First-principles data

formula  symmetry  system  theory  density of states within about 0.4 eV of the Fermi level [states/eV per atom]
Pd3Al  No. 140  Sn-on-Al substitution (Sn_Al), 1 out of 8  PBEsol  0.561